* Ti2VPd [Fm-3m]: r2SCAN ρ 6.81 g/cm³, energy relative to competing phases 89 meV/atom, energy of cohesion 4.80 eV per atom, DOS at the Fermi level 0.90 per eV per atom